Simulation summary

* gaseous Cr(CO)5(PH3), name: pentacarbonyl(phosphine)chromium: ωB97X-D3(BJ) net Hirshfeld charge on the Cr atom 0.15 e, minimum Hirshfeld charge on a single CO ligand -0.08 e, most positive Hirshfeld charge on a single CO ligand -0.06 e, q_Hirshfeld(PH3) 0.17 e
* gaseous Cr(CO)5(N2)⁺, doublet, cation of: pentacarbonyl(dinitrogen)chromium: ωB97X-D3(BJ) net Hirshfeld charge on the Cr atom 0.31 e, minimum Hirshfeld charge on a single CO ligand 0.10 e, most positive Hirshfeld charge on a single CO ligand 0.13 e, dinitrogen ligand Hirshfeld charge 0.15 e, net Hirshfeld spin population at the Cr site 0.88, minimum stockholder (Hirshfeld) spin population summed over C and O of one carbonyl ligand 0.01